First-principles data

| crystal | symmetry | functional | result |
|---|---|---|---|
| Fe₂Pd₆Ag | C2/m, #12 | DFT-PBEsol | density of states within about 0.2 eV of the Fermi energy 0.698 states/eV per atom; near-E_F spin polarization -53.33 %; Hill-averaged shear modulus G_H 61.39 GPa; isotropic Young's modulus in the Voigt–Reuss–Hill (VRH) scheme 165.8 GPa; highest spin magnetic moment among all atomic sites 3.146 Bohr magnetons; isotropic Poisson ratio (VRH) 0.350 |
| VCr₂ | I4/mmm, #139 | DFT-HSE06 | theoretical energy band gap 0.0 eV |